Simulation summary

Task: estimate the DFT (PBEsol) result for L21 ZrRu$_{2}$Sn.
Answer: Poisson's ratio (Hill) 0.280, longitudinal sound velocity v$_{l}$ (polycrystalline) 5.873 km/s, shear sound speed (polycrystalline) 3.248 km/s and Debye temperature Θ$_{D}$ from the average sound velocity 424.4 K

Task: estimate the DFT (PBEsol) result for SrPbF$_{6}$ (strontium hexafluoroplumbate(IV)) in No. 225.
Answer: Poisson's ratio (Hill) 0.338

Task: estimate the DFT (PBEsol) result for ZrNi$_{4}$Ga in No. 216.
Answer: Poisson's ratio (Hill) 0.343, longitudinal sound velocity v$_{l}$ (polycrystalline) 5.684 km/s, shear sound speed (polycrystalline) 2.778 km/s and Debye temperature Θ$_{D}$ from the average sound velocity 399.6 K

Task: estimate the HSE06 hybrid DFT result for MgInGa4S8 in F-43m.
Answer: Poisson's ratio (Hill) 0.396

Q: What does DFT-LDA give for SrSnF$_{6}$ in No. 225?
A: The Poisson's ratio (Hill) is 0.346.

Q: What does PET-OMAD-S (machine-learned potential) give for PtSi$_{2}$ in No. 225?
A: The Poisson's ratio (Hill) is 0.425, the longitudinal sound velocity v$_{l}$ (polycrystalline) is 4.550 km/s, the shear sound speed (polycrystalline) is 1.641 km/s and the Debye temperature Θ$_{D}$ from the average sound velocity is 220.8 K.

Task: estimate the DFT (PBEsol) result for WMoRu2 in Pmmm.
Answer: Poisson's ratio (Hill) 0.312, longitudinal sound velocity v$_{l}$ (polycrystalline) 5.992 km/s, shear sound speed (polycrystalline) 3.130 km/s and Debye temperature Θ$_{D}$ from the average sound velocity 428.0 K

Q: What does DFT (PBEsol) give for TiV$_{5}$ in No. 164?
A: The Poisson's ratio (Hill) is 0.438, the longitudinal sound velocity v$_{l}$ (polycrystalline) is 5.780 km/s, the shear sound speed (polycrystalline) is 1.917 km/s and the Debye temperature Θ$_{D}$ from the average sound velocity is 272.9 K.

Q: What does DFT (PBEsol) give for TiNbSi$_{2}$ in No. 12?
A: The Poisson's ratio (Hill) is 0.315, the longitudinal sound velocity v$_{l}$ (polycrystalline) is 6.684 km/s, the shear sound speed (polycrystalline) is 3.471 km/s and the Debye temperature Θ$_{D}$ from the average sound velocity is 470.2 K.

Task: estimate the DFT (PBEsol) result for ZrCo$_{3}$B in No. 221.
Answer: Poisson's ratio (Hill) 0.298, longitudinal sound velocity v$_{l}$ (polycrystalline) 6.719 km/s, shear sound speed (polycrystalline) 3.601 km/s and Debye temperature Θ$_{D}$ from the average sound velocity 535.2 K

Task: estimate the DFT (PBEsol) result for TiTaAgAl in No. 47 (remark: doubtful: it relaxed to a cell whose proportions differ from the given one's by over 8%).
Answer: Poisson's ratio (Hill) 0.369, longitudinal sound velocity v$_{l}$ (polycrystalline) 4.677 km/s, shear sound speed (polycrystalline) 2.128 km/s and Debye temperature Θ$_{D}$ from the average sound velocity 282.1 K

Q: What does HSE06 hybrid DFT give for Au$_{3}$Ge in No. 221?
A: The Poisson's ratio (Hill) is 0.464, the longitudinal sound velocity v$_{l}$ (polycrystalline) is 2.909 km/s, the shear sound speed (polycrystalline) is 0.759 km/s and the Debye temperature Θ$_{D}$ from the average sound velocity is 98.74 K.

Q: What does DFT (PBEsol) give for MgYPdAg in F-43m?
A: The Poisson's ratio (Hill) is 0.390, the longitudinal sound velocity v$_{l}$ (polycrystalline) is 4.030 km/s, the shear sound speed (polycrystalline) is 1.714 km/s, the Debye temperature Θ$_{D}$ from the average sound velocity is 214.4 K, the C$_{11}$ is 113.9 GPa and the C$_{12}$ is 72.61 GPa.

Q: What does vdW-DF-cx give for Na$_{3}$AgI$_{3}$Br in No. 221?
A: The Poisson's ratio (Hill) is 0.293, the longitudinal sound velocity v$_{l}$ (polycrystalline) is 2.968 km/s, the shear sound speed (polycrystalline) is 1.607 km/s and the Debye temperature Θ$_{D}$ from the average sound velocity is 170.9 K.

Task: estimate the r2SCAN meta-GGA result for Cu3Co in Pmmm.
Answer: Poisson's ratio (Hill) 0.336, longitudinal sound velocity v$_{l}$ (polycrystalline) 5.014 km/s, shear sound speed (polycrystalline) 2.490 km/s and Debye temperature Θ$_{D}$ from the average sound velocity 369.2 K

Q: What does HSE06 hybrid DFT give for NbTa$_{2}$ in No. 227?
A: The Poisson's ratio (Hill) is 0.407, the longitudinal sound velocity v$_{l}$ (polycrystalline) is 4.312 km/s, the shear sound speed (polycrystalline) is 1.710 km/s and the Debye temperature Θ$_{D}$ from the average sound velocity is 217.2 K.